Mg2AgGaSe4 (space group I-42m) | DFT (PBEsol) | calculated width of the largest electronic gap close to EF: 1.330 eV | calculated E_LUMO − E_HOMO: 1.330 eV